We ran B2GP-PLYP-D3(BJ)//ωB97X-D3(BJ) on gaseous CoS2⁻ (quintet, anion of: cobalt disulfide) (remark: the triplet is spin-contaminated, so the true gap may differ much; a ground state's spin is unsure) and found that its ΔE(quintet → triplet) excluding zero-point energy is 0.58 eV.
When the dissociation of adsorbed SiCl into adsorbed Cl and Si on the Co/Si-terminated CoSi(100) surface is calculated with RPBE//rev-vdW-DF2 (remark: not checked against measurements), the surface reaction energy ΔE, each adsorbate in its own cell is -0.03 eV.